DFT (r2SCAN) run on amorphous InGaZnO4 of low density (4.75 g/cm³), O atom (bonded to 2 Ga and 1 Zn; 2.91 Å from the defect) at an O vacancy (charge 0; the missing O was bonded to 1 In, 1 Ga and 1 Zn; nearest metals In at 1.7 Å, Ga at 1.7 Å, Zn at 2.4 Å, Ga at 3.0 Å and Zn at 3.7 Å) (remark: not checked against measurements; a learned potential made the glass; with the core hole its sign may differ) finished: initial-state O 1s core-level binding energy shift relative to the O average in the defect-free film = 0.44 eV, defect-induced initial-state shift in the O 1s binding energy of the same atom = -0.03 eV